{"formula": "V(CO3)2", "sg": "P21/c", "xc": "r2SCAN+U", "K/G": 1.03, "longitudinal wave velocity [km s⁻¹]": 5.03, "shear-wave speed cs [km s⁻¹]": 3.27, "average sound velocity [km s⁻¹]": 3.59, "TD [K]": 481, "κ_min [W m-1 K-1]": 1.3}
{"formula": "LaGaSnGe", "sg": "Pmmm", "xc": "DFT-r2SCAN", "remark": "metallic, and in good metals electrons carry most of the heat", "K/G": 1.70, "longitudinal wave velocity [km s⁻¹]": 4.07, "shear-wave speed cs [km s⁻¹]": 2.33, "average sound velocity [km s⁻¹]": 2.59, "TD [K]": 268, "κ_min [W m-1 K-1]": 0.59}
{"formula": "Sc5Ni4Ru", "sg": "P4/mmm", "xc": "DFT-r2SCAN", "remark": "metallic, and in good metals electrons carry most of the heat", "K/G": 2.32, "longitudinal wave velocity [km s⁻¹]": 5.71, "shear-wave speed cs [km s⁻¹]": 2.99, "average sound velocity [km s⁻¹]": 3.34, "TD [K]": 397, "κ_min [W m-1 K-1]": 1.0}
{"formula": "Gd2Ru3Ge5", "sg": "Ibam", "xc": "DFT-r2SCAN", "remark": "metallic, and in good metals electrons carry most of the heat", "K/G": 1.94, "longitudinal wave velocity [km s⁻¹]": 5.19, "shear-wave speed cs [km s⁻¹]": 2.87, "average sound velocity [km s⁻¹]": 3.20, "TD [K]": 365, "κ_min [W m-1 K-1]": 0.90}
{"formula": "NbVFe", "sg": "Imma", "xc": "DFT-r2SCAN", "remark": "metallic, and in good metals electrons carry most of the heat", "K/G": 2.29, "longitudinal wave velocity [km s⁻¹]": 5.92, "shear-wave speed cs [km s⁻¹]": 3.11, "average sound velocity [km s⁻¹]": 3.48, "TD [K]": 427, "κ_min [W m-1 K-1]": 1.2}
{"formula": "Sr3Pd4Zn4", "sg": "Immm", "xc": "DFT-r2SCAN", "remark": "metallic, and in good metals electrons carry most of the heat", "K/G": 2.96, "longitudinal wave velocity [km s⁻¹]": 3.78, "shear-wave speed cs [km s⁻¹]": 1.83, "average sound velocity [km s⁻¹]": 2.05, "TD [K]": 218, "κ_min [W m-1 K-1]": 0.52}
{"formula": "Au2ZrAl", "sg": "Fm-3m", "xc": "DFT-r2SCAN", "remark": "metallic, and in good metals electrons carry most of the heat", "K/G": 7.45, "longitudinal wave velocity [km s⁻¹]": 3.88, "shear-wave speed cs [km s⁻¹]": 1.31, "average sound velocity [km s⁻¹]": 1.49, "TD [K]": 169, "κ_min [W m-1 K-1]": 0.53}
{"formula": "GaSiAsS", "sg": "P3m1", "xc": "r2SCAN+rVV10", "K/G": 1.56, "longitudinal wave velocity [km s⁻¹]": 4.15, "shear-wave speed cs [km s⁻¹]": 2.44, "average sound velocity [km s⁻¹]": 2.71, "TD [K]": 286, "κ_min [W m-1 K-1]": 0.63}
{"formula": "MgCu4", "sg": "I4/m", "xc": "DFT-r2SCAN", "remark": "metallic, and in good metals electrons carry most of the heat", "K/G": 2.79, "longitudinal wave velocity [km s⁻¹]": 4.90, "shear-wave speed cs [km s⁻¹]": 2.41, "average sound velocity [km s⁻¹]": 2.71, "TD [K]": 346, "κ_min [W m-1 K-1]": 1.0}
{"formula": "Hf2MnPd", "sg": "P4/mmm", "xc": "DFT-r2SCAN", "remark": "metallic, and in good metals electrons carry most of the heat", "K/G": 2.66, "longitudinal wave velocity [km s⁻¹]": 4.45, "shear-wave speed cs [km s⁻¹]": 2.23, "average sound velocity [km s⁻¹]": 2.50, "TD [K]": 291, "κ_min [W m-1 K-1]": 0.76}
{"formula": "Y2MgVO6", "sg": "C2/m", "xc": "r2SCAN+U", "K/G": 2.09, "longitudinal wave velocity [km s⁻¹]": 7.10, "shear-wave speed cs [km s⁻¹]": 3.84, "average sound velocity [km s⁻¹]": 4.29, "TD [K]": 571, "κ_min [W m-1 K-1]": 1.6}
{"formula": "V4O5(PO4)2", "sg": "P1", "xc": "r2SCAN+U", "K/G": 1.57, "longitudinal wave velocity [km s⁻¹]": 7.40, "shear-wave speed cs [km s⁻¹]": 4.34, "average sound velocity [km s⁻¹]": 4.81, "TD [K]": 652, "κ_min [W m-1 K-1]": 1.9}